SiH2SiH2 adsorbed on Ru/Si-terminated CsCl-type RuSi(110); rev-vdW-DF2 (remark: a bond is so stretched that an adsorbate may be little more than its pieces); minimum adsorbate–surface Si–Ru distance 2.45 Å; minimum Si-Si bond length between adsorbate and surface 2.93 Å; intra-adsorbate Si–H bond length 1.50 Å
SiH3 adsorbed on Ru(0001)-(2×2)-O with 0.25 ML O in hcp hollows, 0.99 intact molecules per nm²; rev-vdW-DF2 (remark: at best metastable, as a reacted form is lower in r2SCAN+rVV10); shortest Si-Ru bond length between adsorbate and surface 2.46 Å